compound, symmetry, case, functional, E_vac − E_F [eV], experimental value
Zr2CoAs, P21/m, (111) surface, r²SCAN, 3.94, -
Hf2Te (001) surface, C2/m, -, r²SCAN, 3.36, -
RhNb8 (0001) surface, R-3, -, r²SCAN, 3.60, -
AuLa (101) surface, Pnma, -, r²SCAN, 2.39, -
Au7CdAl2, I4/mmm, (110) surface, r²SCAN, 4.59, -
HoZr3Ir2, Pmc21, (010) surface, r²SCAN, 3.04, -
Mg4YBa3 (103) surface, P4/mmm, -, r²SCAN, 2.76, -
MoP2 (010) surface, Cmc21, -, r²SCAN, 4.89, -
HfSc5C4 (001) surface, C2/m, -, r²SCAN+rVV10, 2.98, -
Au2CaSi (201) surface, Pnma, -, r²SCAN, 3.77, -
NiSi (110) surface, Pmmn, no spin, r²SCAN, 4.77, NiSi (Pnma): work function 4.82 eV
Al2CoMg (010) surface, Cmcm, no spin, r²SCAN, 3.08, -